With r²SCAN, we obtain for La2CoPN (space group No. 11) a ρλ figure of merit along the worst transport axis of 110 ×10⁻¹⁶ Ω m².

Calculations on PtCuSb4 (space group No. 14) with r²SCAN yield a ρλ figure of merit along the worst transport axis of 21.0 ×10⁻¹⁶ Ω m².

With r²SCAN, we obtain for Y3Cu2Ge4 (space group No. 12) a ρλ figure of merit along the worst transport axis of 38.2 ×10⁻¹⁶ Ω m².

With r²SCAN, we obtain for Sc3Rh4Bi (space group No. 166) a ρλ figure of merit along the worst transport axis of 25.8 ×10⁻¹⁶ Ω m².

With r²SCAN, we obtain for CaIn (space group No. 65) a ρλ figure of merit along the worst transport axis of 39.3 ×10⁻¹⁶ Ω m².

With r²SCAN, we obtain for Zr4NS5 (space group No. 12) a ρλ figure of merit along the worst transport axis of 120 ×10⁻¹⁶ Ω m².

With r²SCAN, we obtain for PtCu3 (space group No. 139) a ρλ figure of merit along the worst transport axis of 10.2 ×10⁻¹⁶ Ω m².

With r²SCAN, we obtain for La2MgZn3In4 (space group No. 115) a ρλ figure of merit along the worst transport axis of 32.7 ×10⁻¹⁶ Ω m².

Calculations on Zr4PdAl (space group I422) with r²SCAN yield a ρλ figure of merit along the worst transport axis of 24.4 ×10⁻¹⁶ Ω m².

Calculations on Sc6MnCo5 (space group No. 71) with r²SCAN yield a ρλ figure of merit along the worst transport axis of 17.1 ×10⁻¹⁶ Ω m² and a transport spin polarization P_t of 61 %.

With r²SCAN, we obtain for Ir2Ga13 (space group P-1) a ρλ figure of merit along the worst transport axis of 47.6 ×10⁻¹⁶ Ω m².

With r²SCAN, we obtain for Ba2NiRhGa6 (space group No. 166) a ρλ figure of merit along the worst transport axis of 35.9 ×10⁻¹⁶ Ω m².